DFT results

1. intermetallic Nb2VCu2 in Fmmm: MGGAC mean density of states in a window of roughly ±0.4 eV centred on EF 0.636 states/eV per atom
2. intermetallic VCr3W2 in Amm2: HSE06 mean density of states in a window of roughly ±0.4 eV centred on EF 0.378 states/eV per atom, Voigt–Reuss–Hill shear modulus 117.3 GPa, Hill-averaged Young's modulus 309.8 GPa, highest Gamma-point phonon wavenumber of the calculated cell 393.1 1/cm, mixing enthalpy with respect to I4/mmm V2W and I4/mmm Cr2W -50.77 meV atom⁻¹, Hill-averaged Poisson ratio 0.321
3. intermetallic Ta2Nb2Pt in Cm: r²SCAN mean density of states in a window of roughly ±0.4 eV centred on EF 0.817 states/eV per atom, highest Gamma-point phonon wavenumber of the calculated cell 220.2 1/cm, mixing enthalpy with respect to C2/m Nb4Pt and C2/m Ta4Pt 0.751 meV atom⁻¹
4. intermetallic ScTaTiFe3 in I4/mmm: r2SCAN+rVV10 mean density of states in a window of roughly ±0.4 eV centred on EF 0.458 states/eV per atom, mixing enthalpy with respect to P4/mmm ScTi2Fe3 and P4/mmm ScTa2Fe3 -20.91 meV atom⁻¹
5. intermetallic TaAu2Ga in Cmmm: r²SCAN mean density of states in a window of roughly ±0.4 eV centred on EF 0.441 states/eV per atom, highest Gamma-point phonon wavenumber of the calculated cell 148.2 1/cm
6. Si5C in P-6m2, -3% uniaxial strain along [1-100]: GFN1-xTB (tight binding) mean density of states in a window of roughly ±0.4 eV centred on EF 0.167 states/eV per atom, energy relative to the unstrained structure 7.106 meV atom⁻¹, tension-positive uniaxial stress -4.292 GPa
7. intermetallic TaNbPt8 in P4/m: WC mean density of states in a window of roughly ±0.4 eV centred on EF 0.996 states/eV per atom
8. Fe3CoSn8 in P422: HSE06 (remark: doubtful: the cell isn't fully relaxed) mean density of states in a window of roughly ±0.4 eV centred on EF 0.335 states/eV per atom, spin polarization near EF -5.70 %, largest local spin magnetic moment μ_spin 3.203 Bohr magnetons
9. Al2In4N5As in P3m1: HSE06 mean density of states in a window of roughly ±0.4 eV centred on EF 0.036 states/eV per atom
10. titanium vanadium carbide (Ti3VC2) in R-3m, on the lattice of Ti3TaC2: GGA-PBEsol mean density of states in a window of roughly ±0.4 eV centred on EF 0.733 states/eV per atom
11. intermetallic LaAuInGa2 in C2: r2SCAN+SOC mean density of states in a window of roughly ±0.4 eV centred on EF 0.293 states/eV per atom
12. ZrScAg2Ga2 in C2/m: optPBE-vdW mean density of states in a window of roughly ±0.4 eV centred on EF 0.711 states/eV per atom, mixing enthalpy with respect to P63/mmc ScAgGa and P63/mmc ZrAgGa 2.143 meV atom⁻¹